Calculated properties

* ScCu4ZnAl2 (P4/mmm): DFT-HSE06 V/N 14.2 Å³ per atom
* Li4Sr3SnSiN6 (Cm): MACE-MPA-0 (machine-learned potential) V/N 13.7 Å³ per atom
* LaMnAsO6 (P312): DFT-HSE06 (remark: without LO-TO splitting) highest Γ-point phonon frequency 747 cm^-1
* ordered In0.5Ga0.5Sb0.25As0.75 (R3m): PET-OMat-S (machine-learned potential) ΔEf -0.22 eV/atom
* Hf2N2Se (P-3m1): GW (G₀W₀@PBE) computed smallest direct gap 2.526 eV
* MgMoO4 (P21/c): DFT-PBEsol conduction-band effective mass 3.30 mₑ
* CaAlGaSe4 (Ama2): DFT-r2SCAN (remark: doubtful) mh* (harmonic average over directions) 0.633 mₑ
* Sr3Ti2SnO9 (P-3m1), under uniaxial strain of -1.2% in the [11-20] direction: r2SCAN+rVV10 strain energy per atom 1.582 meV/atom, applied uniaxial stress (σ > 0 for tension) -3.438 GPa
* NbPt (Pmma), under uniaxial strain of -1.6% in the [001] direction: LDA (VWN) density of states N(E) averaged over approximately EF ± 0.2 eV 0.843 states/eV per atom, mean magnitude of the group velocity on the Fermi surface 4.142 10⁵ m/s
* KNaGe2H6 (Pm): DFT-r2SCAN ΔEf -0.12 eV/atom
* TiRuRhIn (F-43m): DFT (LDA) ΔEf -0.57 eV/atom
* ordered Mg0.5Zn0.5S0.5Se0.5 (P-4m2): r2SCAN+D4 (remark: without LO-TO splitting) highest Γ-point phonon frequency 389 cm^-1